DFT results

compound & case & method & remark & shortest bond length between an Ru atom of the adsorbate and an W atom of the surface [Å] \\
\hline
RuCp2 adsorbed on bare tetragonal W2N(001), of the β-Mo2N type & adsorbed without dissociation, 0.68/nm² & rev-vdW-DF2 & partly dissociated, with a bond stretched by over 18%; the surface is metastable, as it has a lower form & 2.48 \\